DFT results

When Mg2AlSbO6 (space group R3) is calculated with r2SCAN, the max. thickness-shear k² is 1.1 %, the largest effective e31 of a substrate-clamped film is 0.36 C m⁻² and the maximum harvesting FOM (e31,f)²/(ε_0ε_r) is 1.2 GPa.
When orthorhombic ZnCl2 is calculated with r2SCAN+rVV10 and r2SCAN, the max. thickness-shear k² is 6.2 %, the largest effective e31 of a substrate-clamped film is 0.22 C m⁻² and the maximum harvesting FOM (e31,f)²/(ε_0ε_r) is 0.99 GPa.
We ran r2SCAN on Ba4Ti11O26 (space group No. 1) and found that its max. thickness-shear k² is 2.0 %, its largest effective e31 of a substrate-clamped film is 1.01 C m⁻² and its maximum harvesting FOM (e31,f)²/(ε_0ε_r) is 3.5 GPa.
We ran r2SCAN+rVV10 and r2SCAN on ZnIn2Te3S (space group No. 1) and found that its max. thickness-shear k² is 1.3 %, its largest effective e31 of a substrate-clamped film is 0.20 C m⁻² and its maximum harvesting FOM (e31,f)²/(ε_0ε_r) is 0.38 GPa.
We ran r2SCAN on zinc-blende BeSe (space group F-43m) and found that its max. thickness-shear k² is 1.5 %, its largest effective e31 of a substrate-clamped film is 0.27 C m⁻² and its maximum harvesting FOM (e31,f)²/(ε_0ε_r) is 1.1 GPa.
When Li3Nb4O12 (space group No. 1) is calculated with r2SCAN and HSE06, the max. thickness-shear k² is 55.5 %, the largest effective e31 of a substrate-clamped film is 5.32 C m⁻² and the maximum harvesting FOM (e31,f)²/(ε_0ε_r) is 44.2 GPa.
When ZnAlPS (space group No. 160) is calculated with r2SCAN, the max. thickness-shear k² is 0.1 %, the largest effective e31 of a substrate-clamped film is 0.05 C m⁻² and the maximum harvesting FOM (e31,f)²/(ε_0ε_r) is 0 GPa.
When Cu2MgTiS4 (space group No. 121) is calculated with r2SCAN, the max. thickness-shear k² is 0.8 %, the largest effective e31 of a substrate-clamped film is 0.25 C m⁻² and the maximum harvesting FOM (e31,f)²/(ε_0ε_r) is 0.53 GPa.
We ran r2SCAN+rVV10 and r2SCAN on MgHg3Te4 (space group P-43m) and found that its max. thickness-shear k² is 0.3 %, its largest effective e31 of a substrate-clamped film is 0.11 C m⁻² and its maximum harvesting FOM (e31,f)²/(ε_0ε_r) is 0.1 GPa.
We ran r2SCAN+rVV10 and r2SCAN on Sr2SnSeS3 (space group No. 40) and found that its max. thickness-shear k² is 17.4 %, its largest effective e31 of a substrate-clamped film is 0.72 C m⁻² and its maximum harvesting FOM (e31,f)²/(ε_0ε_r) is 5.5 GPa.
We ran r2SCAN+U and HSE06 on SnNbMoO6 (space group P42nm) and found that its max. thickness-shear k² is 1.6 %, its largest effective e31 of a substrate-clamped film is 0.61 C m⁻² and its maximum harvesting FOM (e31,f)²/(ε_0ε_r) is 2.2 GPa.
When chalcopyrite MgGeAs2 is calculated with r2SCAN, the max. thickness-shear k² is 0.1 %, the largest effective e31 of a substrate-clamped film is 0.06 C m⁻² and the maximum harvesting FOM (e31,f)²/(ε_0ε_r) is 0 GPa.
We ran r2SCAN on ZnO (space group No. 156) and found that its max. thickness-shear k² is 12.7 %, its largest effective e31 of a substrate-clamped film is 1.07 C m⁻² and its maximum harvesting FOM (e31,f)²/(ε_0ε_r) is 12.8 GPa.
We ran r2SCAN on MgHfIrAl (space group No. 216) and found that its max. thickness-shear k² is 4.2 %, its largest effective e31 of a substrate-clamped film is 1.21 C m⁻² and its maximum harvesting FOM (e31,f)²/(ε_0ε_r) is 5.0 GPa.
We ran r2SCAN on In2AlN3 (space group Cmc21) and found that its max. thickness-shear k² is 7.0 %, its largest effective e31 of a substrate-clamped film is 1.08 C m⁻² and its maximum harvesting FOM (e31,f)²/(ε_0ε_r) is 10.2 GPa.
When SiTe2 (space group No. 122) is calculated with r2SCAN+rVV10 and r2SCAN, the max. thickness-shear k² is 0.3 %, the largest effective e31 of a substrate-clamped film is 0.10 C m⁻² and the maximum harvesting FOM (e31,f)²/(ε_0ε_r) is 0.1 GPa.
When Gd3NiAlS7 (space group No. 173) is calculated with r2SCAN and HSE06, the max. thickness-shear k² is 3.5 %, the largest effective e31 of a substrate-clamped film is 0.44 C m⁻² and the maximum harvesting FOM (e31,f)²/(ε_0ε_r) is 1.5 GPa.
When ZnBeSi2N4 (space group No. 82) is calculated with r2SCAN, the max. thickness-shear k² is 0.2 %, the largest effective e31 of a substrate-clamped film is 0.19 C m⁻² and the maximum harvesting FOM (e31,f)²/(ε_0ε_r) is 0.5 GPa.
We ran r2SCAN+rVV10 and r2SCAN on CaNb2F12 (space group No. 5) and found that its max. thickness-shear k² is 1.7 %, its largest effective e31 of a substrate-clamped film is 0.16 C m⁻² and its maximum harvesting FOM (e31,f)²/(ε_0ε_r) is 0.48 GPa.
When Ba3Fe3NbSi2O14 (space group P321) is calculated with r2SCAN+U and HSE06, the max. thickness-shear k² is 5.6 %, the largest effective e31 of a substrate-clamped film is 0.68 C m⁻² and the maximum harvesting FOM (e31,f)²/(ε_0ε_r) is 4.2 GPa.
When SbPS (space group P1) is calculated with r2SCAN+rVV10 and r2SCAN, the max. thickness-shear k² is 10.5 %, the largest effective e31 of a substrate-clamped film is 0.47 C m⁻² and the maximum harvesting FOM (e31,f)²/(ε_0ε_r) is 1.9 GPa.
We ran r2SCAN+U and HSE06 on bastnaesite Ce(CO3)F and found that its max. thickness-shear k² is 8.0 %, its largest effective e31 of a substrate-clamped film is 0.95 C m⁻² and its maximum harvesting FOM (e31,f)²/(ε_0ε_r) is 8.3 GPa.
When chalcopyrite ZnSnN2 (space group No. 122) is calculated with r2SCAN, the max. thickness-shear k² is 2.0 %, the largest effective e31 of a substrate-clamped film is 0.53 C m⁻² and the maximum harvesting FOM (e31,f)²/(ε_0ε_r) is 2.3 GPa.
When ZnMo2O7 (space group No. 4) is calculated with r2SCAN, the max. thickness-shear k² is 2.0 %, the largest effective e31 of a substrate-clamped film is 0.35 C m⁻² and the maximum harvesting FOM (e31,f)²/(ε_0ε_r) is 1.9 GPa.
We ran r2SCAN+rVV10 and r2SCAN on MgHgZn2Se4 (space group I-42m) and found that its max. thickness-shear k² is 2.2 %, its largest effective e31 of a substrate-clamped film is 0.26 C m⁻² and its maximum harvesting FOM (e31,f)²/(ε_0ε_r) is 0.7 GPa.
We ran r2SCAN+U and HSE06 on GaAl2VO6 (space group No. 146) and found that its max. thickness-shear k² is 5.3 %, its largest effective e31 of a substrate-clamped film is 0.97 C m⁻² and its maximum harvesting FOM (e31,f)²/(ε_0ε_r) is 8.0 GPa.
We ran r2SCAN on Ho2Be2SiO7 (space group P-421m) and found that its max. thickness-shear k² is 3.4 %, its largest effective e31 of a substrate-clamped film is 0.63 C m⁻² and its maximum harvesting FOM (e31,f)²/(ε_0ε_r) is 4.1 GPa.
We ran r2SCAN+rVV10 and r2SCAN on Sr2ZnP2 (space group No. 36) and found that its max. thickness-shear k² is 27.1 %, its largest effective e31 of a substrate-clamped film is 1.79 C m⁻² and its maximum harvesting FOM (e31,f)²/(ε_0ε_r) is 18.6 GPa.
We ran r2SCAN on MoN2 (space group P-6m2) and found that its max. thickness-shear k² is 3.2 %, its largest effective e31 of a substrate-clamped film is 1.22 C m⁻² and its maximum harvesting FOM (e31,f)²/(ε_0ε_r) is 10.5 GPa.
We ran r2SCAN on Zn3GaAlSe6 (space group No. 146) and found that its max. thickness-shear k² is 0.3 %, its largest effective e31 of a substrate-clamped film is 0.08 C m⁻² and its maximum harvesting FOM (e31,f)²/(ε_0ε_r) is 0.08 GPa.
We ran r2SCAN+rVV10 and r2SCAN on Ba2AuP (space group R3m) and found that its max. thickness-shear k² is 0.5 %, its largest effective e31 of a substrate-clamped film is 0.14 C m⁻² and its maximum harvesting FOM (e31,f)²/(ε_0ε_r) is 0.16 GPa.
We ran r2SCAN and PBEsol+U on GaCr3TiSe8 (space group R3m) and found that its max. thickness-shear k² is 0.6 %, its largest effective e31 of a substrate-clamped film is 0.18 C m⁻² and its maximum harvesting FOM (e31,f)²/(ε_0ε_r) is 0.23 GPa.